Simulation summary

rev-vdW-DF2 gives the surface reaction Rh(hfac)(CO)2* -> Rh(hfac)(CO)* + CO* over the (211) facet of Rh precovered with 11.2 B per nm² (1.78 nm² cell, hfac: hexafluoroacetylacetonate) (remark: this method missed its lab check on clean surfaces' barriers; it binds differently on the clean surface) an energy of the transition state less that on the clean surface, both relative to the gas of 0.64 eV.
rev-vdW-DF2 predicts that the reaction Ru(CH2CHCHCH2)(PhEt)* → Ru(CH2CHCHCH)(PhEt)* + H* on Ru(0001) precovered with 7.5 CO per nm² (1.59 nm² cell, PhEt: ethylbenzene) (remark: this method missed its lab check on clean surfaces' barriers; the clean surface was searched harder than the layer) has an energy of the transition state less that on the clean surface, both relative to the gas of 1.39 eV.
rev-vdW-DF2 gives Ir(acac)3(ads) → Ir(acac)2(ads) + acac(ads) on acac-precovered Ir(211) (1.1 acac/nm²) (1.82 nm² cell, acac: acetylacetonate) (remark: this method missed its lab check on clean surfaces' barriers; DFT didn't follow the whole path; the clean surface's value is doubtful; it binds differently on the clean surface) an energy of the transition state less that on the clean surface, both relative to the gas of 0.59 eV.
RPBE//rev-vdW-DF2 predicts that the reaction Si2Cl6* → 2 SiCl3* on Si-terminated IrSi(011) (axes b < a < c) precovered with 7.6 Cl per nm² (1.57 nm² cell) (remark: the layer rearranges into a higher form than its reference, and a lower one may exist; only an estimate, as no saddle converged; the clean surface's value is doubtful; it binds differently on the clean surface) has an energy of the transition state less that on the clean surface, both relative to the gas of 4.55 eV.
RPBE//rev-vdW-DF2 predicts that the reaction Co(tmeda)Cl2* → Co(tmeda)Cl* + Cl* on Co/Si-terminated CoSi(100) precovered with 5.1 CH3 per nm² (1.56 nm² cell, tmeda: tetramethylethylenediamine) (remark: the barrier may be too high, as the path starts above the reactants' lowest state; the clean surface was searched harder than the layer; it binds differently on the clean surface) has an energy of the transition state less that on the clean surface, both relative to the gas of 2.55 eV.
optB88-vdW//rev-vdW-DF2 gives the formation of OOH* and H* from H2O2* on the Mo(110) slab with EtCp preadsorbed at a surface density of 2.3 nm⁻² (in-plane cell area 1.75 nm²) (remark: the same calculation in rev-vdW-DF2 missed its lab check on clean surfaces' barriers; only an estimate, as no saddle converged; the clean surface's cell may differ in width; the clean surface's value is doubtful; the top lies below the separated reactants or products) an energy of the transition state less that on the clean surface, both relative to the gas of 0.24 eV.
RPBE//rev-vdW-DF2 gives the reaction Ru(C6H6)(chd)* → Ru(cyclo[CCHCHCHCHCH])(chd)* + H* on Al-terminated RuAl(100) precovered with 22.3 Ru per nm² (1.61 nm² cell, chd: 1,3-cyclohexadiene) (remark: the barrier may be far too high, as the path may not begin at the reactant's lowest pose; the program warned about an electronic state; the search may have missed a lower arrangement of the layer; a lower path, on which other bonds change too, may exist; the barrier may be too low, as DFT didn't follow the whole path; it binds differently on the clean surface) an energy of the transition state less that on the clean surface, both relative to the gas of -3.90 eV.
optB88-vdW//rev-vdW-DF2 gives the reaction TiCpCl3* → Ti(cyclo[CCHCHCHCH])Cl3* + H* on Al-terminated Al3Ti(110) precovered with 5.0 C2H5 per nm² (in-plane cell area 1.4 nm²) (remark: the same calculation in rev-vdW-DF2 missed its lab check on clean surfaces' barriers; the layer rearranges into a higher form than its reference, and a lower one may exist; it binds differently on the clean surface) an energy of the transition state less that on the clean surface, both relative to the gas of 1.71 eV.
rev-vdW-DF2 predicts that SiH3N(CH3)2* → SiH2N(CH3)2* + H* on Si-terminated C54-TiSi2(111) with preadsorbed CH3CH(CH3)O at 4.4 nm⁻² (in-plane cell area 1.36 nm²) (remark: this method missed its lab check on clean surfaces' barriers; the layer has a lower arrangement that the search missed; the surface itself rearranges; counts from the reactant's rearranged layer; the top may be too high, as its layer is in a higher form than the reactant's; the search may have missed a lower arrangement of the layer; it binds differently on the clean surface) has an energy of the transition state less that on the clean surface, both relative to the gas of 2.38 eV.
rev-vdW-DF2 gives the reaction Ni(CH2CHCH2)(Cp)* → Ni(CH2CHCH)(Cp)* + H* on Al/Ni-terminated NiAl(110) precovered with 3.0 (Cp) per nm² (in-plane cell area 1.64 nm²) (remark: this method missed its lab check on clean surfaces' barriers; the barrier may be too high, as the path starts above the reactants' lowest state; the clean surface was searched harder than the layer; the clean surface's cell may differ in width) an energy of the transition state less that on the clean surface, both relative to the gas of 0.78 eV.
rev-vdW-DF2 predicts that the reaction Co(EtCp)2* → Co(cyclo[C(CHCH3)CHCHCHCH])(EtCp)* + H* on Si-terminated CoSi2(111) precovered with 8.1 H per nm² (in-plane cell area 1.49 nm²) (remark: this method missed its lab check on clean surfaces' barriers; the layer has a lower arrangement that the search missed; it binds differently on the clean surface) has an energy of the transition state less that on the clean surface, both relative to the gas of 0.34 eV.
rev-vdW-DF2 predicts that the reaction Ni(CH2CHCH2)(Cp)* → Ni(Cp)* + CH2CHCH2* on Ni/Si-terminated NiSi(111) precovered with 2.6 N(CH3)2 per nm² (in-plane cell area 1.16 nm²) (remark: this method missed its lab check on clean surfaces' barriers; the barrier may be too high, as the path starts above the reactants' lowest state; the layer rearranges into a higher form than its reference, and a lower one may exist; it binds differently on the clean surface) has an energy of the transition state less that on the clean surface, both relative to the gas of 1.13 eV.
optB88-vdW//rev-vdW-DF2 predicts that the reaction AlH3(N(CH3)3)* → AlH3* + N(CH3)3* on Al-terminated Al3Ta(110) precovered with 15.1 F per nm² (in-plane cell area 1.4 nm²) (remark: the same calculation in rev-vdW-DF2 missed its lab check on clean surfaces' barriers; the layer has a lower arrangement that the search missed; the surface itself rearranges; counts from the reactant's rearranged layer; the top may be too high, as its layer is in a higher form than the reactant's; the search may have missed a lower arrangement of the layer; may include a further rebuilding of the surface; only an estimate, as no saddle converged; it binds differently on the clean surface) has an energy of the transition state less that on the clean surface, both relative to the gas of 0.22 eV.
rev-vdW-DF2 predicts that the elementary step SiH3Cl* → H* + SiH2Cl* on an Si-terminated MnP-type RhSi(011) slab (lattice setting b < a < c) carrying 12.6 preadsorbed Si per nm² (in-plane cell area 1.58 nm²) (remark: this method missed its lab check on clean surfaces' barriers; the search may have missed a lower arrangement of the layer; it binds differently on the clean surface) has an energy of the transition state less that on the clean surface, both relative to the gas of 0.47 eV.
RPBE//rev-vdW-DF2 gives the reaction Mo((CH3)3CN)2(N(CH3)2)2* → Mo(CH3C(CH2)(CH3)N)((CH3)3CN)(N(CH3)2)2* + H* on Si-terminated tetragonal MoSi2(112) precovered with 4.8 H per nm² (in-plane cell area 1.65 nm²) (remark: it binds differently on the clean surface) an energy of the transition state less that on the clean surface, both relative to the gas of 0.62 eV.
rev-vdW-DF2 predicts that the reaction ScCp2Cl* → ScCp2* + Cl* on Al/Sc-terminated Al3Sc(111) precovered with 6.9 Cl per nm² (in-plane cell area 2.03 nm²) (remark: this method missed its lab check on clean surfaces' barriers; the barrier may be too high, as the path starts above the reactants' lowest state) has an energy of the transition state less that on the clean surface, both relative to the gas of 0.88 eV.